Computed values

HgC₂NH₂I₂ [P1̄] / r2SCAN + spin-orbit coupling / r2SCAN band gap with spin-orbit coupling 2.40 eV
Ba₁₁Ta₆S₂₆ [P1] / r2SCAN+rVV10 shifted to the HSE06 gap / refractive index extrapolated to infinite wavelength 2.66 / ε∞ 7.10 / optical constant n at 589 nm 3.12 / Δn (long-wavelength limit) 0.017 / birefringence Δn at 589 nm 0.057 / threshold energy for direct absorption of 1 per micrometer 1.69 eV